| Formula | Case | Method | Remark | Result |
|---|---|---|---|---|
| the reaction CHCCHCHCHO* → CHCCHCHCO* + H* on Mo(110) | - | optB88-vdW//rev-vdW-DF2 | not checked against measurements | reaction energy (each species adsorbed separately) -0.62 eV |
| clean Ru(0001) | reaction [C4H7O]* + Hf(NMe2)4 → NMe2* + [C4H7O]Hf(NMe2)3* (Hf(NMe2)4 = tetrakis(dimethylamido)hafnium) at a full inhibitor layer of butanal (bound by butanal → C4H7O* + ½ H2; 3.8 per nm²), less one molecule per cell,, 1.57 nm² cell | optB88-vdW//r²SCAN+rVV10 | not checked against measurements | reaction energy (from the separated reactants to the adsorbed products) -1.70 eV |